Computed values

amorphous Al2O3 with 7.2 F per nm², F atom (bonded to 3 Al of the surface) of reacted HF (split into F (on Al) and H (on O)), coverage 0.90 per nm² by r2SCAN+rVV10 (remark: one small patch, and a learned potential made the glass; the surface is metastable, as it has a lower form; other products may be lower) => shortest F(adsorbate)–Al(surface) bond length 1.85 Å, longest F–Al bond length to the surface 2.13 Å, height above the topmost non-hydrogen atom of the adsorbate-free surface -4.1 Å